Relaxed structures from a DFT study of an N vacancy near the interface of SiO2 on the polar faces of Al0.25Ga0.75N

They can include metastable forms and reference structures, such as a clean host or a free molecule. Learned potentials proposed many of the starting structures, and made any amorphous part.

A periodic cell (Al40Ga118H12N149O146Si66, charge +2, net moment 1 μB), relaxed in HSE06:
531
Lattice="11.0371 11.4701 0 -11.9201 11.4701 0 0.8757 -0.6175 24.9292" pbc="T T T"
N -2.989 7.173 0.505
N 2.308 8.831 0.46
N -3.424 18.646 0.477
N 1.856 20.298 0.462
N -6.863 11.057 0.603
N 4.623 11.058 0.607
N -2.078 4.149 0.703
N 3.295 5.708 0.73
N 0.162 6.438 0.717
N -6.061 7.922 0.705
N 5.422 7.923 0.702
N -2.518 15.624 0.697
N 2.853 17.176 0.741
N -0.278 17.907 0.73
N -5.682 16.357 0.757
N 5.797 16.352 0.768
N 1.031 3.382 0.867
N -0.722 9.553 0.854
N -3.705 10.318 0.867
N 7.781 10.31 0.856
N -10.042 11.877 0.887
N 1.444 11.877 0.881
N -1.549 12.602 0.948
N -4.701 13.369 0.883
N 6.781 13.364 0.896
N 0.594 14.856 0.87
N -1.168 21.027 0.861
N -1.114 1.125 0.953
N -7.789 14.156 0.968
N 3.693 14.153 0.977
Ga -1.187 7.702 1.239
Ga -7.388 9.292 1.223
Ga 4.095 9.292 1.227
Ga -3.893 16.876 1.249
Ga -1.628 19.176 1.24
Ga -0.325 4.691 1.347
Ga -3.451 5.4 1.263
Ga 1.921 7.024 1.274
Ga -4.264 8.505 1.316
Ga 7.219 8.501 1.312
Al -10.428 10.055 1.291
Al 1.055 10.054 1.281
Ga -8.179 12.31 1.327
Ga 3.305 12.308 1.332
Ga 1.483 18.493 1.283
Ga 2.785 3.964 1.434
Al 5.017 6.165 1.386
Al -1.994 10.848 1.434
Ga -5.136 11.55 1.362
Ga 6.351 11.543 1.368
Ga -2.913 13.859 1.413
Ga 8.567 13.857 1.429
Ga 2.348 15.433 1.443
Ga -0.766 16.159 1.353
Al 4.577 17.633 1.393
Al 0.587 1.645 1.475
Al 9.481 10.846 1.452
Al 0.152 13.116 1.469
Ga -6.015 14.635 1.511
Ga 5.467 14.63 1.522
N -1.21 7.702 3.218
N -7.375 9.214 3.23
N 4.106 9.213 3.234
N 1.1 9.966 3.205
N -3.889 16.913 3.246
N -1.651 19.179 3.226
N 0.656 21.437 3.214
N 0.619 1.63 3.34
N -0.314 4.675 3.293
N -3.449 5.432 3.256
N 5.003 6.208 3.289
N 1.968 6.996 3.265
N -4.323 8.469 3.265
N 7.157 8.473 3.266
N -2.039 10.781 3.309
N 9.437 10.78 3.328
N -5.153 11.548 3.312
N 6.33 11.542 3.322
N -8.197 12.313 3.299
N 3.285 12.311 3.308
N 0.184 13.103 3.335
N -0.753 16.147 3.302
N 4.562 17.67 3.299
N 1.531 18.466 3.276
N 2.803 3.984 3.37
N -2.954 13.867 3.358
N 8.526 13.859 3.376
N -6.017 14.667 3.424
N 5.464 14.658 3.438
N 2.366 15.452 3.381
Ga -0.704 9.483 3.849
Ga 1.026 3.426 3.95
Ga -2.089 4.197 3.932
Al 3.259 5.734 3.913
Ga 0.159 6.464 3.876
Ga -2.971 7.205 3.895
Al -6.058 7.974 3.867
Al 5.422 7.974 3.873
Al 2.382 8.74 3.881
Ga -3.824 10.26 3.908
Ga 7.655 10.258 3.928
Ga -6.91 11.007 3.921
Ga 4.571 11.002 3.928
Ga -9.972 11.785 3.876
Ga 1.505 11.779 3.873
Ga -1.605 12.579 3.916
Ga 9.877 12.577 3.943
Ga -2.537 15.67 3.924
Al -5.604 16.436 3.924
Al 5.878 16.427 3.936
Al 2.82 17.2 3.924
Ga -0.28 17.939 3.874
Ga -3.414 18.681 3.899
Al 1.942 20.215 3.885
Ga -1.143 20.959 3.87
Ga -4.718 13.332 3.969
Ga 6.762 13.324 3.987
Ga -7.804 14.114 3.952
Ga 3.678 14.11 3.962
Ga 0.589 14.894 3.954
N 3.232 5.732 5.82
N -6.067 8.003 5.782
N 5.416 8.008 5.794
N 2.401 8.709 5.812
N -0.719 9.484 5.797
N -9.982 11.791 5.823
N 1.489 11.785 5.824
N -5.599 16.428 5.825
N 5.883 16.411 5.841
N 2.79 17.194 5.841
N 1.961 20.187 5.816
N -1.154 20.968 5.83
N 0.991 3.426 5.883
N -2.041 4.191 5.882
N 0.177 6.421 5.856
N -2.966 7.217 5.851
N -3.866 10.287 5.868
N 7.615 10.29 5.896
N -6.887 10.988 5.89
N 4.592 10.983 5.903
N -1.616 12.562 5.854
N 9.872 12.558 5.887
N -4.739 13.293 5.906
N 6.738 13.28 5.932
N -7.812 14.102 5.896
N 3.667 14.096 5.913
N 0.558 14.896 5.896
N -2.487 15.671 5.876
N -0.26 17.904 5.857
N -3.409 18.703 5.859
Al 1.918 6.95 6.413
Ga -1.184 7.715 6.446
Al -7.336 9.234 6.445
Al 4.134 9.227 6.45
Ga 1.04 9.996 6.424
Ga -2.058 10.756 6.426
Ga 0.158 13.065 6.442
Ga -2.949 13.849 6.443
Al -0.745 16.147 6.439
Al 1.483 18.433 6.412
Ga -1.627 19.191 6.447
Ga 0.618 21.486 6.439
Ga 0.622 1.605 6.46
Ga 2.773 3.937 6.461
Al -0.302 4.666 6.465
Ga -3.395 5.437 6.526
Ga 5.005 6.229 6.503
Ga -4.305 8.486 6.486
Ga 7.169 8.493 6.515
Ga 9.416 10.76 6.466
Al -5.16 11.538 6.475
Al 6.313 11.527 6.503
Ga -8.223 12.292 6.477
Ga 3.247 12.283 6.472
Ga 8.531 13.851 6.456
Ga -6.03 14.641 6.486
Ga 5.449 14.627 6.513
Ga 2.342 15.395 6.478
Ga -3.849 16.919 6.516
Ga 4.577 17.698 6.492
N 1.916 6.915 8.317
N -0.746 16.11 8.332
N 1.489 18.405 8.326
N 0.661 1.553 8.405
N 2.8 3.891 8.404
N -0.308 4.617 8.36
N -1.217 7.728 8.394
N -7.297 9.203 8.364
N 4.166 9.201 8.378
N 1.039 10.042 8.378
N -2.056 10.738 8.364
N 9.412 10.742 8.431
N 6.289 11.53 8.424
N -5.165 11.557 8.374
N -8.25 12.33 8.439
N 3.212 12.311 8.438
N 0.18 13.018 8.387
N -2.956 13.836 8.365
N 8.52 13.829 8.377
N -6.062 14.683 8.445
N -1.652 19.205 8.398
N 0.634 21.54 8.41
N -3.44 5.402 8.486
N 5.055 6.23 8.51
N -4.347 8.452 8.455
N 7.128 8.472 8.502
N 5.415 14.647 8.486
N 2.378 15.34 8.469
N -3.893 16.901 8.477
N 4.627 17.688 8.499
Ga 0.101 6.423 8.926
Ga 2.353 8.717 8.877
Ga -1.64 12.537 8.945
Ga 9.881 12.577 8.923
Al -7.807 14.123 8.938
Ga -0.328 17.905 8.913
Ga 1.948 20.211 8.904
Ga 3.27 5.656 9.027
Ga -0.729 9.496 9.04
Ga -3.832 10.255 8.984
Ga -6.916 11.018 9.012
Ga 4.52 11.004 9.003
Al -9.965 11.816 9.04
Al 1.474 11.783 8.993
Ga 6.772 13.321 9.041
Ga -4.724 13.36 9.011
Al 3.692 14.056 8.986
Ga 0.546 14.811 8.978
Ga -2.522 15.611 9.001
Ga 2.847 17.156 8.978
Ga -1.126 20.966 9.017
Ga 1.031 3.353 9.061
Ga -2.07 4.12 9.056
Ga -2.974 7.207 9.1
Al -6.048 7.985 9.142
Ga 7.621 10.263 9.071
Al -5.609 16.403 9.138
Al 5.885 16.386 9.138
Ga -3.416 18.691 9.114
Al 5.415 7.985 9.166
N 2.32 8.635 10.802
N 9.89 12.592 10.822
N -7.837 14.167 10.778
N -0.283 17.92 10.833
N 1.932 20.113 10.845
N 0.132 6.437 10.851
N -3.803 10.264 10.903
N 1.437 11.771 10.871
N -1.657 12.559 10.85
N 3.659 14.05 10.879
N -2.483 15.553 10.915
N 0.988 3.247 11.029
N -2.049 4.032 10.994
N 3.197 5.695 11.018
N -2.961 7.204 11.041
N -0.706 9.521 11.04
O 4.338 10.923 10.991
N -6.947 10.993 11.005
N -9.931 11.821 11.01
N 6.844 13.323 10.973
N -4.674 13.369 10.963
N 0.549 14.732 10.997
N 2.77 17.15 11.041
N -1.056 20.998 11.013
N -6.133 8.044 11.136
N 7.705 10.282 11.058
N -5.608 16.39 11.111
N 5.879 16.368 11.088
N -3.389 18.7 11.066
Al 1.849 6.907 11.15
N 5.342 8.089 11.175
Ga 2.322 15.319 11.226
Al 1.428 18.391 11.166
Ga 9.516 10.818 11.319
Ga -0.276 4.635 11.541
Ga 1.11 9.987 11.48
Ga -2.067 10.799 11.515
Ga -5.13 11.563 11.505
Ga -8.118 12.436 11.472
Al 0.073 12.924 11.506
Al -2.91 13.817 11.537
Ga -0.734 16.124 11.499
Al 0.538 1.46 11.596
Al -7.523 9.303 11.646
Al 3.868 9.268 11.646
Ga -10.283 10.009 11.55
Al 8.594 13.746 11.587
Ga -6.105 14.531 11.577
Ga 5.444 14.526 11.588
Ga 2.751 3.858 11.659
Ga -3.311 5.377 11.679
Ga -1.168 7.694 11.727
Ga -4.256 8.521 11.682
Ga 3.111 12.365 11.733
Ga -3.758 16.85 11.659
Ga -1.575 19.185 11.695
Ga 4.959 6.202 11.802
Ga 7.223 8.516 11.764
Ga 4.579 17.668 11.803
Ga 6.482 11.646 11.885
O -6.841 13.475 13.045
O 0.07 0.629 13.12
O 2.632 9.608 13.058
O -8.749 9.687 13.094
O -0.206 12.382 13.133
O 5.138 13.556 13.121
H 2.828 3.768 13.183
H -0.952 7.824 13.244
H 2.883 12.296 13.242
O 8.686 13.103 13.233
O -2.574 13.629 13.227
O -0.462 16.631 13.221
H -1.304 19.343 13.202
O -0.089 5.163 13.263
O -4.973 11.415 13.275
O -2.778 5.304 13.401
O -3.957 8.93 13.444
O -3.154 16.682 13.361
O 4.971 6.119 13.632
O 7.574 8.675 13.594
O 4.591 17.5 13.62
O -2.397 11.053 13.716
Si -1.607 12.554 13.923
Si -3.977 10.423 14.027
Si 9.79 12.265 14.077
Si -1.386 5.26 14.201
Si -1.76 16.724 14.152
O 9.126 10.747 14.356
Si -6.706 13.788 14.644
O 3.309 7.769 14.738
Si -8.401 9.293 14.678
Si 2.947 9.324 14.668
Si 4.944 13.855 14.685
O -5.571 14.978 14.737
O 2.964 19.198 14.679
Si 7.968 9.67 14.754
O 4.256 10.246 14.836
O -7.08 10.155 14.916
O 6.009 15.05 14.938
Si 4.132 6.4 14.976
O 3.402 14.258 15.024
Si 3.767 17.818 14.967
O -1.34 3.938 15.133
O 2.574 16.708 15.135
O -1.833 18.113 15.062
O 3.002 5.259 15.222
O -1.321 6.535 15.228
O -8.172 14.213 15.177
O -1.601 15.579 15.26
O -1.241 12.972 15.437
O -0.782 1.443 15.475
O 6.749 10.361 15.51
O 1.165 3.259 15.608
O -4.541 10.505 15.551
O -6.236 12.563 15.575
O 5.317 12.552 15.57
O 0.828 14.667 15.687
Si 2.686 3.783 15.809
O -9.546 9.54 15.792
O 1.833 9.6 15.799
Si 5.279 10.97 15.839
Si 2.347 15.236 15.779
O -4.21 17.184 15.783
Si -6.07 10.986 15.864
Si -0.388 2.955 15.96
O -3.65 5.658 16.003
Si -0.752 14.431 15.985
Si -4.802 15.632 16.004
O 8.658 8.628 16.077
Si -3.037 18.269 16.081
Si 6.773 15.625 16.223
O 5.042 6.602 16.34
Si -2.454 6.741 16.346
O -6.389 6.501 16.354
O -2.786 8.338 16.518
O -3.711 14.607 16.598
O -0.911 21.208 16.625
O -0.559 9.761 16.694
O 7.787 14.517 16.801
O -5.932 15.798 17.149
Si 0.965 9.46 17.178
Si 0.615 20.892 17.153
Si 9.553 9.596 17.274
O 4.791 10.612 17.323
O 2.693 15.337 17.33
O 2.909 3.844 17.385
Si -2.01 9.488 17.376
O -6.548 10.632 17.357
O 5.623 15.769 17.353
O -0.776 3.097 17.541
O 8.655 10.908 17.525
O -1.242 14.513 17.537
O -2.876 10.842 17.633
O -2.622 18.095 17.609
Si 5.555 5.796 17.674
Si -5.83 5.806 17.751
O -1.942 6.301 17.815
O 1.066 8.001 17.924
O 0.641 19.439 17.9
Si -2.819 14.529 17.963
Si -2.306 3.04 18.118
O -9.953 10.563 18.209
O 1.472 10.592 18.242
O 6.86 6.387 18.474
O -4.509 6.375 18.555
O 4.364 5.63 18.729
Si 2.741 16.124 18.726
O -2.151 20.441 18.731
Si 3.079 4.638 18.76
O -3.145 13.2 18.8
O -3.23 15.843 18.831
O 3.978 17.174 18.783
Si -3.518 17.433 18.814
O -1.646 9.008 18.879
Si -6.537 11.059 18.918
Si 4.928 11.062 18.878
Si 8.048 11.61 18.914
O 8.521 13.137 18.93
O 1.407 17.03 18.899
O 1.804 5.601 19.003
Si -2.992 5.87 18.972
O 6.474 11.472 19.017
Si -3.452 11.623 18.957
O -2.788 4.256 19.084
O -7.424 12.408 19.111
O 4.066 12.412 19.114
O -5.012 11.431 19.217
Si 0.962 18.545 19.25
Si 1.388 7.141 19.29
Si -10.22 11.101 19.734
O 3.344 3.446 19.804
O -7.058 9.779 19.789
O 4.507 9.78 19.791
Si 1.284 11.139 19.771
O 2.959 14.936 19.78
O 2.109 1.17 19.977
O 2.649 7.874 19.982
O 11.172 10.875 20.027
O 1.684 12.691 19.975
O 2.183 19.283 19.992
Si 9.927 9.867 20.104
Si -8.34 13.346 20.084
Si 3.163 13.367 20.084
Si -1.524 9.938 20.207
O 8.633 10.808 20.191
O -0.236 10.896 20.205
O -3.007 18.053 20.198
O -0.342 18.366 20.22
O -2.545 6.567 20.345
O 0.12 7.018 20.311
O -2.757 10.967 20.266
Si -8.22 9.115 20.714
Si 3.316 9.149 20.715
O -9.391 10.23 20.804
O 2.207 10.318 20.808
Si -1.726 18.618 21.015
Si -1.273 7.223 21.102
O -1.86 20.22 21.231
O -1.472 8.813 21.349
O -7.581 13.383 21.503
O 3.926 13.402 21.501
O -6.143 11.228 22.108
O 5.362 11.241 22.103
O -7.85 8.659 22.232
O 3.665 8.676 22.234
O -1.85 17.947 22.506
O -1.348 6.528 22.597
Si -6.686 12.643 22.605
Si 4.81 12.653 22.606
O 5.37 4.226 23.227
O 1.596 7.307 23.248
O -5.353 8.638 23.188
O 6.154 8.647 23.195
O 4.924 15.679 23.244
O -0.003 4.295 23.303
O -0.457 15.785 23.299
O 1.123 18.778 23.261
O -1.271 1.927 23.396
O -2.689 4.124 23.408
O 2.766 4.697 23.357
O -4.079 6.258 23.41
O 7.398 6.27 23.398
O -5.496 13.423 23.384
O -1.699 13.399 23.39
O 6 13.424 23.395
O -3.138 15.581 23.399
O 2.323 16.163 23.368
O 1.543 0.868 23.53
O 8.756 8.34 23.55
Ga -5.465 10.379 23.538
Ga 6.024 10.389 23.542
O 1.109 12.335 23.527
O 4.67 6.627 23.563
O -2.775 8.333 23.6
Si 2.734 8.375 23.553
O 10.34 10.352 23.641
O -3.721 10.908 23.593
O 7.77 10.911 23.593
O 4.23 18.085 23.567
Si 2.268 19.844 23.561
Ga 1.206 5.573 23.689
Si -2.523 6.75 23.696
O -9.452 9.86 23.694
O 2.04 9.858 23.688
O -1.148 10.348 23.672
O -7.804 12.14 23.744
O 3.687 12.14 23.736
Ga -4.901 15.191 23.735
Ga 6.585 15.198 23.743
Ga 0.768 17.038 23.704
Si -2.964 18.223 23.661
Si -1.265 3.469 23.814
Si -1.708 14.941 23.809
Ga -0.203 0.596 23.903
Si 4.212 5.083 23.857
Si -5.33 7.234 23.856
Si 6.149 7.24 23.856
Ga -0.637 12.063 23.896
Si 3.771 16.546 23.867
Si -2.624 9.856 24.029
Si 8.869 9.856 24.017
Si -9.202 11.413 24.058
Si 2.289 11.412 24.05
H 1.935 2.74 24.773
H 0.099 9.032 24.763
H -3.865 12.719 24.788
H 7.619 12.721 24.801
H 1.502 14.218 24.776
H -0.348 20.512 24.771
H -6.817 13.571 24.885
H 4.666 13.573 24.893
